First-principles data

With B3LYP-D4/C-PCM, we obtain for the intermediate in the aqueous cleavage of the Si-O bond of Si(OH)3-OSn(OH)3 (a cluster model of a silicate of Sn) by OH⁻ (3 further explicit waters, etchant at 1 mol/L, associative path; at this point: adduct) a distance between the central Si and the leaving O of 1.869 Å.